Simulation summary

| compound | system | functional | remark | ground-state q_Bader(Ta) [e] | Ta Bader charge (core-hole state, incl. hole charge) [e] |
|---|---|---|---|---|---|
| TaN(100) (cubic, clean, distorted) | surface Ta atom (bonded to 5 N, and to C of the adsorbate; 0.5 Å below the adsorbate-free surface's top heavy atom) beside reacted acetylacetone (enol) (split into C5H7O (on Ta) and OH (on Ta)), at a coverage of 0.65/nm² | r2SCAN on r2SCAN+rVV10 geometries | the thin slab distorts; the surface is metastable, as it has a lower form; other products may be lower | 1.88 | 1.38 |